Computed values

phosphorus at the Σ3 (112)[1-10] symmetric tilt grain boundary in fcc iridium (one Ir atom replaced by solute per 0.72 nm² of GB, 0.5 Å from the boundary plane) was studied in r²SCAN (remark: this method missed its lab check), where its segregation energy from a substitutional site in bulk Ir (negative if bound) equals -1.04 eV.
P segregant at the Ti-terminated Ir(111)/TiN(111) coincidence interface (one impurity atom per 1.02 nm², near-coincidence match of 16:13 surface cells, in-plane rotation 13.9°, misfit accommodated by straining TiN 0.8% and 0.8%) was studied in GGA-PBEsol (remark: not checked against measurements; an idealized interface, with no sites tried inside the TiN), where its segregation energy from a substitutional site in bulk Ir (negative if bound) (most stable site) equals -1.06 eV.